Calculated properties

At the r2SCAN level, Nb3CrAl2Si2 in #156 shows an E_form of -0.01 eV per atom.
According to r2SCAN, W2RuPt2Si4 in #156 has an E_form of -0.16 eV per atom.
According to SevenNet-0 (machine-learned potential), ordered SnS0.5Se0.5 in #115 (remark: doubtful: it relaxed to a cell whose proportions differ from the given one's by over 8%) has an E_form of -0.14 eV per atom.
At the HSE06 level, CuCrTe2 in #166 shows an E_form of -0.32 eV per atom.
According to SCAN, Ag2AlInO4 in P2/m (remark: doubtful: it includes the strain energy of another functional's geometry) has an E_form of -1.71 eV per atom.
According to PBEsol+D3(BJ), Pb4Zn2N2AsP in #6 (remark: doubtful: it includes the strain energy of another functional's geometry) has an E_form of 0.25 eV per atom.
According to LDA, Ta4Mo2C3 in #156 (remark: doubtful: it includes the strain energy of another functional's geometry) has an E_form of -0.49 eV per atom.
According to rVV10, C10H5ClSe3 in #2 has an E_form of 0.12 eV per atom.
According to PET-OMat-S (machine-learned potential), CeIrAl4Sn2 in #123 has an E_form of -0.47 eV per atom.
At the PBEsol level, Y6AsP4Bi in #12 shows an E_form of -1.50 eV per atom.
At the revTPSS level, Sr2HgGe in #221 shows an E_form of -0.56 eV per atom.
According to r2SCAN, Hf2Mo2TiO10 in #160 has an E_form of -2.95 eV per atom.
At the SevenNet-0 (machine-learned potential) level, Ba3HfZr2Sb6 in #12 shows an E_form of -0.81 eV per atom.
At the AM05 level, Pb2HgSTe2 in #139 (remark: doubtful: it includes the strain energy of another functional's geometry) shows an E_form of -0.25 eV per atom.
At the PBEsol level, ZrMn6AlIn3Sn2 in #187 (spins ferromagnetic) shows an E_form of -0.01 eV per atom.
At the PET-OMat-S (machine-learned potential) level, Sr2ErPt4Al3 in #115 shows an E_form of -0.98 eV per atom.